Simulation summary

formula & symmetry & case & theory & result \\
\hline
GaW$_{3}$C$_{2}$ & P6$_{3}$/mmc & -2.4% biaxial strain in the (0001) plane, other dimensions held & hybrid DFT (HSE06) & theoretical band gap E$_{g}$ 0.00 eV \\
La2PdCuO6 & R-3 & +1% biaxial strain in the (0001) plane & DFT (PBEsol) & DOS near E$_{F}$ (about ±0.2 eV) 0.518 states/eV per atom; energy difference ΔE with respect to the unstrained lattice 1.894 meV/atom; mean in-plane stress σ$_{∥}$ (positive = tensile) 2.641 GPa \\
CuRb$_{5}$O$_{2}$Te & P4/mmm & - & DFT (r2SCAN) & crystal density 3.643 g/cm^3; mean nearest-neighbour (NN) spacing 2.599 Å; cell parameter a 5.666 Å; unit-cell edge length c 9.236 Å; average of the 2 shortest interatomic distances from the Rb site 2.846 Å \\
Pb$_{2}$Ag$_{2}$LaCa & P-3m1 & on the lattice of CaLaCu2Pb2 & DFT (r2SCAN) & mean nearest-neighbour (NN) spacing 2.881 Å; average of the 3 shortest interatomic distances from the Ag site 2.723 Å \\